compound & space group & system & method & elastic strain energy [meV atom⁻¹] & mean in-plane stress (negative in compression) [GPa] \\
\hline
In2GeSiO7 & Cm & -1.5% biaxial strain in the (001) plane & r²SCAN & 3.279 & -2.536 \\
Al2CoO4 & Fd-3m, #227 & ε_biax = +2.4% in the (001) plane & rigid-ion Morse (force field) & 6.658 & 4.596 \\
CoAl7 & Pmmm & +0.5% biaxial strain in the (001) plane & MEAM (force field) & 0.344 & 0.719 \\
WSSe & P-3m1, #164 & (0001) in-plane biaxial strain of +2.4%, no out-of-plane cell relaxation & PBE+D3(BJ) & 16.83 & 5.867 \\